| Formula | Space group | Theory | Remark | Result |
|---|---|---|---|---|
| ZrNbGa | No. 139 | DFT (LDA) | doubtful: it includes the strain energy of another functional's geometry | formation energy -0.5 eV atom⁻¹ |
| In6P3NSb2 | No. 156 | hybrid DFT (HSE06) | doubtful: it includes the strain energy of another functional's geometry | formation energy 0.0 eV atom⁻¹ |
| Cr2PtB2 | No. 71 | vdW-DF-cx | not the ground state; doubtful | calculated Eg 0.0 eV |
| AlTaNi2 | No. 123 | hybrid DFT (HSE06) | doubtful | mean Fermi velocity ⟨vF⟩ 5.935 10⁵ m/s |